Computed values

r2SCAN run on CaZrGeO5 (P-1) finished: formation energy = -3.0 eV/atom
r2SCAN run on Ta3Mo5 (P2/m) finished: unscreened plasma energy of free electrons = 6.16 eV, least unscreened plasma energy over polarisations = 5.78 eV, lowest plasmon = 10.91 eV, plasmonic quality −ε1/ε2 at 633 nm = 0.06, sunlight absorbed by an opaque piece = 35 %, daylight through a 10 nm film = 17 %
r2SCAN run on HfZr5Al3 (P63/mcm) finished: permittivity at 633 nm (ε1) = 7.4, permittivity at 633 nm (ε2) = 20
r2SCAN run on Ca3Ni8In4 (P63mc) finished: bulk modulus = 91 GPa